DFT results

monoclinic HfO2, defect pair of a substitutional Sr impurity at the Hf site and a substitutional Nb impurity at the Hf site, charge 0, spin 1/2, about C1 symmetry, nucleus: Nb with 7 O at 1.83 to 2.27 Å, part of the defect, 3.87 Å from the atom with the most spin
functional: HSE06
remark: transition-metal guests' couplings missed their lab check; this charge is never the stable one
principal component of A(⁹³Nb) with the smallest absolute value: 0.18 MHz
principal component of A(⁹³Nb) with the second-largest absolute value: -0.50 MHz
⁹³Nb principal hyperfine coupling constant of largest magnitude: -0.54 MHz
core-polarisation (CP) term in the isotropic HFCC of niobium-93: 0.02 MHz